HSE predicts that the point defect Zr_Ta in ordered Ta0.5Nb0.5W [F-43m, no. 216] (12.5% Zr-doped) has a density of states within about 0.4 eV of the Fermi level of 0.637 states/eV per atom.
HSE gives the neutral point defect V_Ir in ScZrIrAg [F-43m, no. 216] (32-atom simulation cell, with respect to the elemental phases) (remark: doubtful: it includes the strain energy of another functional's geometry) a formation energy of 3.37 eV.
HSE predicts that the point defect Hg_Cd (site 1 of 2) in ordered Cd0.5Zn0.5S [Cm, no. 8] (sublattice concentration 1/8) has a calculated widest gap near the Fermi level of 2.392 eV and a calculated gap between filled and empty levels of 2.392 eV.
HSE predicts that a (010) slab of Zr2IrP [P2_1/m, no. 11] (thickness t = 3.8 Å) has a work function of 3.62 eV.